Calculated properties

| Compound | Space group | Case | Functional | Remark | Result |
|---|---|---|---|---|---|
| Co3Ni3GeSi5 | Pmm2 | -1.5% biaxial strain in the (001) plane | r2SCAN meta-GGA | - | magnetization M 0.13 μB/atom |
| Ag-Ni-Sn compound Ag5NiSn2 | R3m | - | DFT (PBEsol) | - | lattice parameter a 4.604 Å; unit-cell parameter c 22.53 Å; ρ 10.06 g cm⁻³; average nearest-neighbor distance 2.741 Å |
| Ca3Ag2Ga | P4/mmm | - | r2SCAN meta-GGA | - | V/N 24.8 A^3/atom |
| Ga5Al3Se7S | P3m1 | at 1.5 GPa | r2SCAN meta-GGA | - | electron effective mass 0.60 m_e |
| palladium copper telluride PdCu2Te6 | P-31m | - | PBEsol+DMFT | - | largest persistent d-electron local moment in the paramagnet 0.029 Bohr magnetons; largest instantaneous d-electron local moment 0.811 Bohr magnetons; quasiparticle mass enhancement 1.005 |
| Cd2Al2Se3Te2 | P-3m1 | +3% biaxial strain in the (0001) plane | HSE06+D3 | - | lattice parameter a 4.235 Å; unit-cell parameter c 16.50 Å; ρ 4.997 g cm⁻³; average nearest-neighbor distance 2.569 Å; shortest Al nearest-neighbour distance 2.302 Å; longest Al bond length in the first coordination shell 2.302 Å |
| tungsten titanium iridium oxide WTi2IrO8 | Cmm2 | at 15 GPa | r2SCAN meta-GGA | - | lattice parameter a 6.514 Å; length of lattice vector b 6.538 Å; unit-cell parameter c 5.788 Å; ρ 8.080 g cm⁻³; average nearest-neighbor distance 1.917 Å; shortest Ti nearest-neighbour distance 1.867 Å |
| barium platinum arsenide BaPt2As | I-42d | - | HSE06 hybrid DFT | - | electronic DOS in a window of about ±0.2 eV centered on the Fermi energy 0.213 states/eV per atom |
| cobalt zinc tin silicide Co2Zn2SnSi | Amm2 | - | r2SCAN meta-GGA | - | formation energy per atom -0.01 eV/atom |
| Na2LaSbSe4 | P2/m | - | HSE06 hybrid DFT | - | theoretical smallest direct gap 1.989 eV |
| Ru-Ni-Cu-Al compound RuNiCu3Al5 | P4mm | - | HSE06 hybrid DFT | - | V/N 13.0 A^3/atom |
| MoReTe4 | P-6m2 | - | r²SCAN+rVV10 | doubtful: two programs disagree under rev-vdW-DF2 | formation energy per atom -0.06 eV/atom |
| barium strontium vanadium oxide Ba2SrV2O8 | R-3m | - | RPA@r²SCAN | - | formation energy per atom -3.02 eV/atom |
| Zr-Cr-Mn compound Zr4CrMn3 | P4/mmm | on the lattice of Mo4CrMn3 | DFT (PBEsol) | - | average nearest-neighbor distance 2.558 Å; ⟨d⟩ from the Zr site to its 8 NNs 2.565 Å |
| uranium iron arsenide UFeAs2 | P4/nmm | - | PET-OMat-S (machine-learned potential) | - | V/N 17.5 A^3/atom |
| Ag-Au-In-Ga compound Ag10Au2In3Ga | Pmmm | - | MACE-MPA-0 (machine-learned potential) | - | K0 77 GPa |